We ran DFT (LDA) on O7 Sc1 Si2 Y1 (No. 5) ((001) in-plane biaxial strain of -1.5%) and found that its hole effective mass (harmonic mean over directions) is 2.501 m0. When Bi1 O6 Pb2 Ta1 (No. 25) (pressurized to 3 GPa) is calculated with rev-vdW-DF2 (remark: doubtful), the hole effective mass (harmonic mean over directions) is 1.566 m0. We ran DFT (PBE) on Cs1 K1 Nb2 O6 (No. 123) (remark: doubtful) and found that its hole effective mass (harmonic mean over directions) is 1.182 m0. When Al1 In1 N3 Y1 (No. 12) is calculated with DFT (r2SCAN), the hole effective mass (harmonic mean over directions) is 0.620 m0. When PbFCl-type SrFCl is calculated with GLLB-SC (remark: doubtful), the hole effective mass (harmonic mean over directions) is 1.858 m0. We ran DFT (r2SCAN) on a free-standing 2D crystal of Bi₂S₃ (bismuth sulfide) and found that its hole effective mass (harmonic mean over directions) is 1.002 m0. When Mg4 O5 Zn1 (No. 71) is calculated with DFT (PBE), the hole effective mass (harmonic mean over directions) is 2.118 m0. When Al6 As6 Ga1 N1 (No. 8) is calculated with DFT (PBEsol), the hole effective mass (harmonic mean over directions) is 0.209 m0. When AgAuY2O4 (P-6m2) is calculated with DFT (PBEsol) (remark: doubtful), the hole effective mass (harmonic mean over directions) is 0.708 m0. When Br6 Cs2 Li1 Sb1 (No. 38) is calculated with DFT (PBE), the hole effective mass (harmonic mean over directions) is 0.228 m0. When NaLaTi2O6 (I-42m) is calculated with mBJ (remark: doubtful), the hole effective mass (harmonic mean over directions) is 2.173 m0. When C2 Si1 Zr1 (No. 160) is calculated with DFT (r2SCAN), the hole effective mass (harmonic mean over directions) is 0.806 m0. When Mo4SSe7 (Pm) (+1.5% biaxial strain in the (001) plane) is calculated with PBE+D3(BJ), the hole effective mass (harmonic mean over directions) is 0.813 m0. We ran DFT (r2SCAN) on Ge1 O8 Ti1 Zr2 (No. 8) (+3% biaxial strain parallel to (100), zero out-of-plane strain) (remark: doubtful) and found that its hole effective mass (harmonic mean over directions) is 7.523 m0. When YTaO₄ (yttrium tantalate) (No. 115) is calculated with DFT (LDA), the hole effective mass (harmonic mean over directions) is 1.329 m0. We ran GLLB-SC on GeSiO4 (C2) (+4.5% uniaxial strain along [001]) (remark: doubtful) and found that its hole effective mass (harmonic mean over directions) is 3.684 m0.